trigonal Zr₃Br₂Cl₄ (P3m1, No. 156) by DFT-HSE06 => computed band gap Eg 1.02 eV
tetragonal La₂Ni₄AgAs₃ (P4̄m2, No. 115) by DFT-r2SCAN => average volume per atom 17.3 A^3/atom
orthorhombic Ca₃TeSe₂ (Immm, No. 71) by r2SCAN+rVV10 => conduction-band effective mass 0.39 m₀
monoclinic C₇H₈N₂OS (P2₁/c, No. 14) by r2SCAN+rVV10 => electron effective mass me* at 10° from a 4.7 m₀, electron effective mass me* along the b direction 12 m₀, conduction-band effective mass at 10° from the normal to the (001) plane 22 m₀
C6H18Cl2N6Pt (P21/c) by r2SCAN+rVV10 => computed smallest same-k valence-to-conduction gap with SOC 3.02 eV
monoclinic Sc₂V₄Si₃C₃ (C2/c, No. 15) by DFT-r2SCAN => product of resistivity and electron mean free path along the least favourable axis 28.7 ×10⁻¹⁶ Ω m²
trigonal TlYGeBr₆ (P312, No. 149) by r2SCAN+rVV10 => electron eff. mass (ab plane) 1.5 m₀, me* along c 0.95 m₀
tetragonal AlVO₄ (I4̄, No. 82) by DFT-r2SCAN => bulk modulus B 8 GPa